Simulation summary

[r2SCAN] TiSi (space group Pnma, no. 62), one Br atom captured by the Ti monovacancy, Br surrounded by 4 Si and 4 Ti, with matrix Si pushed off the lattice sites: lowest of the three local vibrational mode energies of Br (host atoms fixed) = 21 meV, Br vibrational energy ħω (middle of three modes, frozen host lattice) = 21 meV, energy of the highest of the three local vibrational modes of Br in a frozen host lattice = 25 meV
[r2SCAN] IrSi (space group Pnma, no. 62), interstitial bromine atom (Br_i), minimum-energy configuration, Br_Si plus kicked-out Si, Br coordination 6 Ir + 3 Si, off-lattice host Si: lowest of the three local vibrational mode energies of Br (host atoms fixed) = 20 meV, Br vibrational energy ħω (middle of three modes, frozen host lattice) = 21 meV, energy of the highest of the three local vibrational modes of Br in a frozen host lattice = 24 meV